Mg3PtAl3Ge2 (space group P-62m), (10-10) surface, 5.8 Å film | hybrid DFT (HSE06) | density of states within about 0.2 eV of the Fermi level 0.204 states/eV per atom
Ta₅W₄Cu(101) surface (space group No. 123), 12.6 Å film | WC | density of states within about 0.2 eV of the Fermi level 0.860 states/eV per atom